Relaxed structures from a DFT study of the reaction F* + SiMe3* → SiMe3F (ligand's removal by a reducing agent's fragment; following SiMe3F → SiMe3* + F*; the grafted Si is bonded to three Cu of the surface) on bare Cu(111)

They can include metastable forms and reference structures, such as a clean host or a free molecule. Learned potentials proposed many of the starting structures, and made any amorphous part.

A slab (C3Cu64FH9Si), relaxed in r2SCAN+rVV10 with the first 32 atoms held:
78
Lattice="10.07 0 0 -5.035 8.7209 0 0 0 22.5" pbc="T T F"
Cu 0 1.454 6
Cu 2.518 1.454 6
Cu 5.035 1.454 6
Cu 7.553 1.454 6
Cu -1.259 3.634 6
Cu 1.259 3.634 6
Cu 3.776 3.634 6
Cu 6.294 3.634 6
Cu -2.517 5.814 6
Cu 0 5.814 6
Cu 2.517 5.814 6
Cu 5.035 5.814 6
Cu -3.776 7.994 6
Cu -1.259 7.994 6
Cu 1.259 7.994 6
Cu 3.776 7.994 6
Cu 1.259 0.727 8.056
Cu 3.776 0.727 8.056
Cu 6.294 0.727 8.056
Cu 8.811 0.727 8.056
Cu 0 2.907 8.056
Cu 2.517 2.907 8.056
Cu 5.035 2.907 8.056
Cu 7.552 2.907 8.056
Cu -1.259 5.087 8.056
Cu 1.259 5.087 8.056
Cu 3.776 5.087 8.056
Cu 6.294 5.087 8.056
Cu -2.518 7.267 8.056
Cu 0 7.267 8.056
Cu 2.518 7.267 8.056
Cu 5.035 7.267 8.056
Cu 5.03 0.021 10.116
Cu 7.547 0 10.084
Cu 10.063 0.004 10.093
Cu -1.262 2.197 10.103
Cu 1.25 2.197 10.103
Cu 3.777 2.188 10.115
Cu 6.282 2.188 10.115
Cu -0.006 4.366 10.077
Cu 2.512 4.353 10.128
Cu 5.029 4.36 10.107
Cu 7.547 4.352 10.129
Cu -1.251 6.534 10.1
Cu 1.24 6.535 10.098
Cu 3.766 6.544 10.088
Cu 6.291 6.543 10.088
Cu -2.524 8.72 10.083
Cu -0.008 1.439 12.124
Cu 2.482 1.435 12.096
Cu 7.572 1.435 12.099
Cu -2.53 5.842 12.119
Cu 2.514 5.843 12.122
Cu 5.026 5.855 12.106
Cu -3.784 7.999 12.133
Cu -1.273 7.984 12.115
Cu 1.258 7.984 12.117
Cu 3.768 7.999 12.137
Cu 5.028 1.39 12.181
Cu -1.23 3.649 12.19
Cu 1.215 3.65 12.19
Cu 3.711 3.673 12.159
Cu 6.344 3.672 12.16
Cu -0.007 5.79 12.187
F 5.023 2.926 13.564
Si 0.006 4.318 14.354
H 1.544 2.373 14.849
H 8.514 2.389 14.845
H 2.459 3.885 14.85
H 7.619 3.913 14.852
H -0.872 6.631 14.878
H 0.897 6.627 14.875
C -1.497 3.447 15.109
C 1.5 3.432 15.11
C 0.012 6.042 15.134
H -1.374 3.515 16.198
H 1.379 3.505 16.198
H 0.013 5.889 16.221

A slab (C3Cu64FH9Si), relaxed in r2SCAN+rVV10 with the first 32 atoms held:
78
Lattice="10.07 0 0 -5.035 8.7209 0 0 0 22.5" pbc="T T F"
Cu 0 1.454 6
Cu 2.518 1.454 6
Cu 5.035 1.454 6
Cu 7.553 1.454 6
Cu -1.259 3.634 6
Cu 1.259 3.634 6
Cu 3.776 3.634 6
Cu 6.294 3.634 6
Cu -2.517 5.814 6
Cu 0 5.814 6
Cu 2.517 5.814 6
Cu 5.035 5.814 6
Cu -3.776 7.994 6
Cu -1.259 7.994 6
Cu 1.259 7.994 6
Cu 3.776 7.994 6
Cu 1.259 0.727 8.056
Cu 3.776 0.727 8.056
Cu 6.294 0.727 8.056
Cu 8.811 0.727 8.056
Cu 0 2.907 8.056
Cu 2.517 2.907 8.056
Cu 5.035 2.907 8.056
Cu 7.552 2.907 8.056
Cu -1.259 5.087 8.056
Cu 1.259 5.087 8.056
Cu 3.776 5.087 8.056
Cu 6.294 5.087 8.056
Cu -2.518 7.267 8.056
Cu 0 7.267 8.056
Cu 2.518 7.267 8.056
Cu 5.035 7.267 8.056
Cu -0.004 0.006 10.089
Cu 2.511 0.004 10.084
Cu 5.034 0.009 10.113
Cu 7.538 0.006 10.108
Cu 1.253 2.187 10.085
Cu 3.785 2.187 10.129
Cu 6.286 2.189 10.129
Cu 8.793 2.175 10.115
Cu -0.003 4.365 10.08
Cu 2.522 4.356 10.099
Cu 5.028 4.363 10.079
Cu 7.538 4.36 10.105
Cu -1.264 6.541 10.088
Cu 3.777 6.533 10.102
Cu 6.277 6.537 10.109
Cu 1.253 6.56 10.113
Cu 0.01 1.46 12.13
Cu 2.489 1.456 12.118
Cu 1.252 3.638 12.116
Cu -1.253 3.651 12.115
Cu -2.513 5.831 12.125
Cu -0.016 5.803 12.127
Cu 2.5 5.81 12.119
Cu -3.785 8 12.126
Cu -1.3 7.984 12.108
Cu 3.798 7.984 12.095
Cu 4.969 1.476 12.167
Cu 7.605 1.49 12.161
Cu 3.782 3.669 12.189
Cu 6.263 3.692 12.166
Cu 5.025 5.799 12.192
Cu 1.25 7.934 12.174
F 6.282 0.746 13.575
Si 5.045 4.353 14.35
H 6.962 2.753 14.78
H 2.717 3.444 14.821
H 5.464 6.803 14.847
H 3.936 2.16 14.885
H -2.557 4.44 14.861
H 3.735 6.436 14.908
C 3.743 3.21 15.114
C 6.685 3.764 15.086
C 4.73 6.047 15.134
H 3.82 3.34 16.202
H 6.54 3.752 16.174
H 4.802 5.904 16.22

A slab (C3Cu64FH9Si), relaxed in r2SCAN+rVV10 with the first 32 atoms held:
78
Lattice="10.07 0 0 -5.035 8.7209 0 0 0 22.5" pbc="T T F"
Cu 0 1.454 6
Cu 2.518 1.454 6
Cu 5.035 1.454 6
Cu 7.553 1.454 6
Cu -1.259 3.634 6
Cu 1.259 3.634 6
Cu 3.776 3.634 6
Cu 6.294 3.634 6
Cu -2.517 5.814 6
Cu 0 5.814 6
Cu 2.517 5.814 6
Cu 5.035 5.814 6
Cu -3.776 7.994 6
Cu -1.259 7.994 6
Cu 1.259 7.994 6
Cu 3.776 7.994 6
Cu 1.259 0.727 8.056
Cu 3.776 0.727 8.056
Cu 6.294 0.727 8.056
Cu 8.811 0.727 8.056
Cu 0 2.907 8.056
Cu 2.517 2.907 8.056
Cu 5.035 2.907 8.056
Cu 7.552 2.907 8.056
Cu -1.259 5.087 8.056
Cu 1.259 5.087 8.056
Cu 3.776 5.087 8.056
Cu 6.294 5.087 8.056
Cu -2.518 7.267 8.056
Cu 0 7.267 8.056
Cu 2.518 7.267 8.056
Cu 5.035 7.267 8.056
Cu 2.512 0.007 10.088
Cu 5.038 0.008 10.109
Cu 7.537 0.007 10.107
Cu 10.064 0.006 10.087
Cu 1.253 2.188 10.088
Cu 3.785 2.174 10.115
Cu 6.287 2.197 10.141
Cu 8.79 2.174 10.114
Cu -0.004 4.362 10.084
Cu 2.509 4.361 10.083
Cu 5.029 4.364 10.096
Cu 7.546 4.363 10.095
Cu -1.282 6.531 10.111
Cu 3.787 6.531 10.11
Cu 6.287 6.546 10.093
Cu 1.253 6.562 10.107
Cu 0.01 1.461 12.13
Cu 2.493 1.462 12.133
Cu -1.247 3.647 12.114
Cu 1.251 3.638 12.13
Cu 3.748 3.647 12.117
Cu -0.013 5.801 12.114
Cu 2.516 5.8 12.114
Cu -3.784 8.016 12.118
Cu -1.298 7.987 12.095
Cu 3.8 7.986 12.094
Cu 4.965 1.493 12.171
Cu 7.607 1.49 12.167
Cu 6.286 3.698 12.183
Cu -2.549 5.814 12.195
Cu 5.05 5.815 12.196
Cu 1.252 7.923 12.167
F 6.283 0.714 13.553
Si 6.303 5.206 14.364
H 5.45 2.868 14.865
H 7.21 2.905 14.894
H -1.319 5.595 14.877
H 3.851 5.615 14.857
H -2.194 7.131 14.857
H 4.751 7.136 14.877
C 6.313 3.48 15.131
C -2.267 6.076 15.129
C 4.804 6.075 15.129
H 6.29 3.636 16.217
H -2.4 6.014 16.217
H 4.921 5.989 16.217

A slab (C3Cu64FH9Si), relaxed in r2SCAN+rVV10 with the first 32 atoms held:
78
Lattice="10.07 0 0 -5.035 8.7209 0 0 0 22.5" pbc="T T F"
Cu 0 1.454 6
Cu 2.518 1.454 6
Cu 5.035 1.454 6
Cu 7.552 1.454 6
Cu -1.259 3.634 6
Cu 1.259 3.634 6
Cu 3.776 3.634 6
Cu 6.294 3.634 6
Cu -2.518 5.814 6
Cu 0 5.814 6
Cu 2.518 5.814 6
Cu 5.035 5.814 6
Cu -3.776 7.994 6
Cu -1.259 7.994 6
Cu 1.259 7.994 6
Cu 3.776 7.994 6
Cu 1.259 0.727 8.056
Cu 3.776 0.727 8.056
Cu 6.294 0.727 8.056
Cu 8.811 0.727 8.056
Cu 0 2.907 8.056
Cu 2.518 2.907 8.056
Cu 5.035 2.907 8.056
Cu 7.552 2.907 8.056
Cu -1.259 5.087 8.056
Cu 1.259 5.087 8.056
Cu 3.776 5.087 8.056
Cu 6.294 5.087 8.056
Cu -2.518 7.267 8.056
Cu 0 7.267 8.056
Cu 2.518 7.267 8.056
Cu 5.035 7.267 8.056
Cu 2.514 0.004 10.085
Cu 5.041 0.014 10.13
Cu 7.545 0.003 10.08
Cu 1.25 2.186 10.089
Cu 3.778 2.186 10.114
Cu 6.293 2.179 10.131
Cu 8.798 2.179 10.105
Cu -0.003 4.366 10.08
Cu 2.525 4.356 10.114
Cu 5.027 4.354 10.109
Cu 7.534 4.356 10.116
Cu -3.779 6.544 10.091
Cu -1.261 6.542 10.087
Cu 1.251 6.556 10.1
Cu 3.765 6.556 10.104
Cu 5.017 8.72 10.109
Cu 2.479 1.438 12.108
Cu 0.009 1.464 12.128
Cu -1.248 3.644 12.119
Cu 1.233 3.64 12.132
Cu -2.516 5.832 12.131
Cu -0.008 5.819 12.118
Cu 2.498 5.815 12.123
Cu 5.029 5.852 12.095
Cu -3.783 7.998 12.122
Cu -1.277 7.982 12.117
Cu 5.014 1.398 12.165
Cu 7.58 1.412 12.171
Cu 3.71 3.671 12.175
Cu 6.344 3.673 12.164
Cu 1.285 7.996 12.191
Cu 3.75 8.009 12.195
F 5.029 2.903 13.574
Si 7.586 0.014 14.357
H 7.016 2.438 14.813
H 0.706 7.058 14.842
H 8.773 2.183 14.86
H 3.837 6.625 14.893
H 4.926 8.019 14.865
H 0.084 8.717 14.883
C 7.804 1.74 15.099
C 3.922 7.686 15.136
C 0.944 8.087 15.121
H 7.75 1.608 16.188
H 3.812 7.796 16.223
H 1.092 8.115 16.209

A slab (C3Cu64FH9Si), relaxed in r2SCAN+rVV10 with the first 32 atoms held:
78
Lattice="10.07 0 0 -5.035 8.7209 0 0 0 25" pbc="T T F"
Cu 0 1.454 6
Cu 2.518 1.454 6
Cu 5.035 1.454 6
Cu 7.552 1.454 6
Cu -1.259 3.634 6
Cu 1.259 3.634 6
Cu 3.776 3.634 6
Cu 6.294 3.634 6
Cu -2.518 5.814 6
Cu 0 5.814 6
Cu 2.518 5.814 6
Cu 5.035 5.814 6
Cu -3.776 7.994 6
Cu -1.259 7.994 6
Cu 1.259 7.994 6
Cu 3.776 7.994 6
Cu 1.259 0.727 8.056
Cu 3.776 0.727 8.056
Cu 6.294 0.727 8.056
Cu 8.811 0.727 8.056
Cu 0 2.907 8.056
Cu 2.518 2.907 8.056
Cu 5.035 2.907 8.056
Cu 7.552 2.907 8.056
Cu -1.259 5.087 8.056
Cu 1.259 5.087 8.056
Cu 3.776 5.087 8.056
Cu 6.294 5.087 8.056
Cu -2.518 7.267 8.056
Cu 0 7.267 8.056
Cu 2.518 7.267 8.056
Cu 5.035 7.267 8.056
Cu 2.513 0.004 10.084
Cu 5.041 0.014 10.129
Cu 7.545 0.003 10.08
Cu 10.052 -0.001 10.108
Cu 1.25 2.186 10.089
Cu 3.778 2.186 10.114
Cu 6.293 2.179 10.13
Cu 8.797 2.179 10.105
Cu -0.004 4.366 10.08
Cu 2.525 4.356 10.114
Cu 5.027 4.354 10.109
Cu 7.534 4.357 10.115
Cu -3.779 6.544 10.09
Cu -1.261 6.542 10.086
Cu 1.251 6.556 10.099
Cu 3.765 6.556 10.103
Cu 2.479 1.438 12.107
Cu 0.008 1.464 12.127
Cu -1.248 3.644 12.118
Cu 1.233 3.64 12.131
Cu -2.516 5.832 12.13
Cu -0.008 5.819 12.117
Cu 2.498 5.815 12.122
Cu 5.03 5.852 12.094
Cu -3.783 7.997 12.122
Cu -1.278 7.982 12.116
Cu 5.014 1.398 12.164
Cu 7.58 1.412 12.17
Cu 3.71 3.67 12.174
Cu 6.344 3.672 12.163
Cu 1.285 7.995 12.189
Cu 3.75 8.009 12.194
F 5.029 2.902 13.573
Si 7.585 0.013 14.355
H 7.025 2.439 14.812
H 0.696 7.065 14.831
H 5.119 0.005 14.878
H 8.782 2.176 14.866
H 3.821 6.617 14.897
H 4.922 8.001 14.864
C 7.81 1.737 15.1
C 3.915 7.678 15.136
C 0.94 8.09 15.115
H 7.751 1.603 16.188
H 3.806 7.793 16.222
H 1.086 8.113 16.203
